First-principles data

## InGaAl2S6 [R3, No. 146]
MACE-MPA-0 (machine-learned potential) results
shear modulus (Hill average): 30.33 GPa
Young's modulus (Hill average): 81.41 GPa
elastic constant C11: 139.2 GPa
elastic constant C12: 75.00 GPa
elastic constant C13: 50.81 GPa
elastic constant C33: 143.3 GPa

## Ru3Ge [Pm-3m, No. 221]
PET-OMat-S (machine-learned potential) results
shear modulus (Hill average): 23.89 GPa
Young's modulus (Hill average): 69.28 GPa
elastic constant C11: 251.9 GPa
elastic constant C12: 221.7 GPa
elastic constant C44: 32.47 GPa